formula  symmetry  theory  shear modulus G [GPa]  Young's modulus of elasticity [GPa]
hexagonal Hf3CS2  P6_3/mmc  r²SCAN  123  299
monoclinic Mg6Ni3Mn2O12  C2  r²SCAN+U  99  247
monoclinic Sr2Sb2O5  P2_1/m  r²SCAN  28  70
LiC5  C2/m  r²SCAN  123  295
monoclinic Si18BC16N  Pm  r²SCAN  195  453
triclinic Dy4Mg2HfZrO12  P-1  r²SCAN+rVV10  85  218
LiInS2  P3m1  r²SCAN  18  48
TlCu3In6SiTe13  P1  r²SCAN  13  34
hexagonal MgPtSn  P6_3mc  r²SCAN  12  33
cubic Li2MgSi  F-43m  r²SCAN  40  94
monoclinic TlPbMn2SeBr5  P2_1/m  r²SCAN+U+rVV10  14  36
rhombohedral ordered In0.5Al0.5Te  R3m  r²SCAN  11  27
NbWReS6  P21/m  r²SCAN  29  71
hexagonal Li2Rh  P6/mmm  r²SCAN  29  76
cubic Lu3MgCu4Sn4  P-43m  r²SCAN  50  126
monoclinic AgAuAs2Te2  C2  r²SCAN+rVV10  20  49